Simulation summary

According to r²SCAN, NaSr₂LaSe₄ in P2/m ((001)-plane biaxial strain: -1.5%) has an elastic strain energy of 3.298 meV atom⁻¹ and an average in-plane stress (σ_xx + σ_yy)/2 (tensile > 0) of -1.217 GPa.
According to r2SCAN+D3(BJ), InAlGa₂TeSe₃ in Cm ((100) plane strained biaxially by +1.6%, remaining dimensions unchanged) has an elastic strain energy of 4.467 meV atom⁻¹ and an average in-plane stress (σ_xx + σ_yy)/2 (tensile > 0) of 1.566 GPa.
At the PBEsol level, Cs2Cd2SnTe4 in C2/m (-3% uniaxial strain along [100], other dimensions held) shows an elastic strain energy of 4.529 meV atom⁻¹ and an applied uniaxial stress (σ > 0 for tension) of -1.355 GPa.
At the LDA level, Na₃WO₃F₃ in R3 (+2.4% uniaxial deformation along [0001], cell otherwise fixed) shows an elastic strain energy of 1.251 meV atom⁻¹ and an applied uniaxial stress (σ > 0 for tension) of 1.780 GPa.
According to mBEEF, ilmenite-type MgGeO₃ (uniaxially strained by -3% along [0001]) (remark: doubtful: the differences between the cells may be largely numerical noise or rounding) has an elastic strain energy of 8.092 meV atom⁻¹ and an applied uniaxial stress (σ > 0 for tension) of -9.277 GPa.
At the TPSS level, TiNH in F4̄3m (shear strain of +1.5% between the [001] and [110] directions) shows an elastic strain energy of -0.049 meV atom⁻¹ and a shear stress σ_s of -0.076 GPa.
According to r2SCAN+D3(BJ), FrK₄Br₅ in Immm (uniaxially strained by +3.6% along [010]) has an elastic strain energy of 4.830 meV atom⁻¹ and an applied uniaxial stress (σ > 0 for tension) of 1.035 GPa.
According to r²SCAN, B₅PAsSb₃ in R3m ((101̄0)-plane biaxial strain: +0.75%) has an elastic strain energy of 1.651 meV atom⁻¹ and an average in-plane stress (σ_xx + σ_yy)/2 (tensile > 0) of 2.185 GPa.